First-principles data

compound; case; method; result
the gas-phase addition MoO2F2 + H2 → MoH(O)(OH)F2; -; ωB97X-D3(BJ); "Mo partial charge in the first reactant (Hirshfeld scheme) 1.10 e; length of the reacting H–H bond in the second reactant 0.76 Å; Mayer bond order of the reacting H–H bond in the second reactant 1.00"
vapor-phase Si2H6 addition to MoO2I2 producing MoO(SiH3O)(SiH3)I2; -; ωB97X-D3(BJ); "Mo partial charge in the first reactant (Hirshfeld scheme) 0.75 e; length of the reacting Si–Si bond in the second reactant 2.33 Å; Mayer bond order of the reacting Si–Si bond in the second reactant 0.95; reaction-site Si charge in the second reactant from Hirshfeld population analysis 0.2 e"
gas-phase addition MoO2(acac)2 + SiH4 → MoH(O)(SiH3O)(acac)2; acac: acetylacetonate; ωB97X-D3(BJ); "Mo partial charge in the first reactant (Hirshfeld scheme) 0.93 e; separation between the Si and H atoms of the second reactant's reacting bond 1.48 Å; Mayer bond order (MBO) of the reactive Si–H bond in the second reactant 0.96; Hirshfeld partial charge on the Si atom of the second reactant 0.29 e"
vapor-phase H2O addition to MoO2Br2 producing MoO(OH)2Br2; -; ωB97X-D3(BJ); "Mo partial charge in the first reactant (Hirshfeld scheme) 0.83 e; separation between the H and O atoms of the second reactant's reacting bond 0.96 Å; Mayer bond order (MBO) of the reactive H–O bond in the second reactant 1.00"
gas-phase oxidative addition Mo(CH2CHCH2)Cp(CO) + HI → MoH(CH2CHCH2)CpI(CO); -; ωB97X-D3(BJ); "Mo partial charge in the first reactant (Hirshfeld scheme) 0.43 e; separation between the I and H atoms of the second reactant's reacting bond 1.61 Å; Mayer bond order (MBO) of the reactive I–H bond in the second reactant 0.99; Hirshfeld partial charge on the I atom of the second reactant -0.06 e"